{"compound": "orthorhombic OsRuB4", "space_group": "Pmm2", "system": "under biaxial strain of +2% in the (001) plane, other dimensions fixed", "method": "PBE", "DOS near E_F (about ±0.2 eV) [states/eV per atom]": 0.215}
{"compound": "tetragonal BaAl4", "space_group": "I4/mmm", "system": "2 GPa", "method": "PBE+D3(BJ)", "DOS near E_F (about ±0.2 eV) [states/eV per atom]": 0.239}
{"compound": "rhombohedral ditantalum carbide (Ta2C)", "space_group": "R-3m", "method": "r²SCAN", "DOS near E_F (about ±0.2 eV) [states/eV per atom]": 0.578, "avg. Fermi velocity v_F [10⁵ m/s]": 3.834}
{"compound": "TiTaC2", "space_group": "P63mc", "method": "PBEsol", "DOS near E_F (about ±0.2 eV) [states/eV per atom]": 0.442}
{"compound": "Hf4Sn2CN", "space_group": "P-3m1", "system": "on the lattice of Ti4Sn2CN", "method": "PBE", "DOS near E_F (about ±0.2 eV) [states/eV per atom]": 0.290}
{"compound": "tetragonal Cu2CdSnO4", "space_group": "I4mm", "method": "rev-vdW-DF2", "DOS near E_F (about ±0.2 eV) [states/eV per atom]": 0.397}
{"compound": "orthorhombic Sr4Bi2PN", "space_group": "Amm2", "method": "PBEsol", "remark": "doubtful", "DOS near E_F (about ±0.2 eV) [states/eV per atom]": 0.292}
{"compound": "rhombohedral Ca2Hg3Ge", "space_group": "R-3m", "method": "PBE", "DOS near E_F (about ±0.2 eV) [states/eV per atom]": 0.470}
{"compound": "rhombohedral ordered Sn0.1Ge0.7Si0.2", "space_group": "R3m", "system": "under biaxial strain of +2.25% in the (0001) plane, other dimensions fixed", "method": "GFN1-xTB (tight binding)", "DOS near E_F (about ±0.2 eV) [states/eV per atom]": 0.051, "strain energy [meV atom⁻¹]": 10.96, "avg. in-plane stress (+ = tension) [GPa]": 2.980}
{"compound": "rhombohedral Li4CoCuIn2", "space_group": "R3m", "system": "biaxially strained by +1.5% in the (11-20) plane", "method": "LDA", "DOS near E_F (about ±0.2 eV) [states/eV per atom]": 0.518, "maximum site-projected spin moment [μB]": 0.000}
{"compound": "MoP", "space_group": "P-6m2", "system": "-0.8% uniaxial strain along [0001]", "method": "PBEsol", "DOS near E_F (about ±0.2 eV) [states/eV per atom]": 0.385, "avg. Fermi velocity v_F [10⁵ m/s]": 6.321, "strain energy [meV atom⁻¹]": 1.226, "stress along the uniaxial loading direction (positive for tension) [GPa]": -3.363}
{"compound": "B20 manganese silicide", "space_group": "P213", "system": "-1.2% axial strain in the [110] direction", "experiment": "unstrained MnSi (B20, P213): ordered moment 0.4 μB (for Mn, approximate, helical ordered state)", "method": "PBEsol", "DOS near E_F (about ±0.2 eV) [states/eV per atom]": 0.687, "spin polarisation of the electronic states near the Fermi level [%]": -35.88, "maximum site-projected spin moment [μB]": 0.960, "strain energy [meV atom⁻¹]": 1.993, "stress along the uniaxial loading direction (positive for tension) [GPa]": -4.595}
{"compound": "tetragonal Fe2CoNi", "space_group": "P4/mmm", "method": "PBEsol", "DOS near E_F (about ±0.2 eV) [states/eV per atom]": 1.178, "avg. Fermi velocity v_F [10⁵ m/s]": 2.336, "spin polarisation of the electronic states near the Fermi level [%]": -75.97, "maximum site-projected spin moment [μB]": 2.661}
{"compound": "CrAsSe4", "system": "2D sheet, both in-plane lattice constants changed by +3%", "method": "PBEsol", "DOS near E_F (about ±0.2 eV) [states/eV per atom]": 0.539, "spin polarisation of the electronic states near the Fermi level [%]": 20.22, "maximum site-projected spin moment [μB]": 2.368, "strain energy [meV atom⁻¹]": 17.31, "mean normal membrane stress (tension positive) [N/m]": 2.411}
{"compound": "orthorhombic CrMnAs2", "space_group": "Pnnm", "method": "LDA", "DOS near E_F (about ±0.2 eV) [states/eV per atom]": 0.741, "spin polarisation of the electronic states near the Fermi level [%]": -2.96, "maximum site-projected spin moment [μB]": 2.245}
{"compound": "orthorhombic Pd3Sn", "space_group": "Pmmn", "system": "biaxially strained by +1.6% in the (100) plane", "method": "PBEsol", "DOS near E_F (about ±0.2 eV) [states/eV per atom]": 0.387, "strain energy [meV atom⁻¹]": 6.508, "avg. in-plane stress (+ = tension) [GPa]": 4.055}